Calculated properties

| Compound | Symmetry | Theory | Average vacancy-set energy [eV] |
|---|---|---|---|
| Heusler Ir2MnGa | - | r²SCAN | 0.92 |
| Ti6Re5Ir | Immm | r²SCAN | 2.33 |